tetragonal AlCuSiTe4 [I-4, tetragonal], -1% (001) biaxial strain; WC; computed band-gap energy 1.14 eV
PbCdS2 [P3m1]; HSE06@PBE; computed band-gap energy 1.83 eV